LDA run on Al2PtHf6 in P-62m, No. 189, V_Hf^{0} defect (12-fold site), 27-atom cell finished: density of states within about 0.4 eV of the Fermi level = 0.931 states/eV per atom
MACE-MPA-0 (machine-learned potential) run on Ca4Ag2ZnGa in R-3m, (11-20) surface, 5.1 Å film finished: surface energy = 0.52 J/m2